am-HfO2 with a surface OH concentration of 6.7 per nm², Hf atom (bonded to 4 I, and to 2 O of the surface) of intact adsorbed HfI4, θ = 0.84 nm⁻² by HSE06 ΔSCF on r2SCAN+rVV10 geometries (remark: not checked against measurements; one small patch, and a learned potential made the glass; less sure for a transition metal in a compound) => Hf 4f7/2 XPS peak shift in binding energy, referenced to Hf with 4 bonded I neighbours in HfI4 vapour -1.88 eV